First-principles data

[r²SCAN+rVV10 shifted to the HSE06 gap] Fr2SnBrCl5 [I4mm]: refractive index at 589 nm (E ⊥ c) = 1.81, n (E ∥ c, λ = 589 nm) = 1.83
[r²SCAN shifted to the HSE06 gap] AlBaN5O3Si4 [Cmc2_1]: refractive index n along [100] at λ = 589 nm = 1.89, refractive index n along [010] at λ = 589 nm = 1.83, n (E ∥ c, λ = 589 nm) = 1.85
[r²SCAN+U shifted to the HSE06 gap] SrMnF6 [P-31c]: refractive index at 589 nm (E ⊥ c) = 1.57, n (E ∥ c, λ = 589 nm) = 1.58
[r²SCAN shifted to the HSE06 gap] Li4S5U [I4/m]: refractive index at 589 nm (E ⊥ c) = 3.32, n (E ∥ c, λ = 589 nm) = 4.22